Formula & Case & Method & Remark & Result \\
\hline
Ir(111) with 8.8 F per nm² on its terrace & etch step *IrF5 + *F → IrF6(g) (the Ir is an adatom, and takes F from the terrace), 1.02 nm² cell & r²SCAN+rVV10 & not checked against measurements; the open-shell product is less sure & reaction energy (to the separated products) 3.09 eV; desorption energy of the gaseous product (from its lowest adsorbed form found) 2.43 eV \\
H-covered Ge(111) with one adatom bound to each topmost Ge & etch step (*Ge)GeH(OH)2 → *GeH + Ge(OH)2(g) (Ge(OH)2 leaving), 1.25 nm² supercell & r²SCAN+rVV10 & this method missed its lab check on desorption & reaction energy (to the separated products) 0.91 eV; desorption energy of the gaseous product 0.25 eV \\
elementary step HCN* + * → CH* + N* on Pt(111) & - & optB88-vdW//rev-vdW-DF2 & not checked against measurements & reaction energy (each species adsorbed separately) -0.36 eV \\
reaction Zr(CH3CH(CH2)CH3)Br3* + H* → ZrBr3* + CH3CH(CH3)CH3* on Al-terminated D023-ZrAl3(110) & - & optB88-vdW//rev-vdW-DF2 & this method puts whole depositions too far uphill & reaction energy (each species adsorbed separately) 0.10 eV \\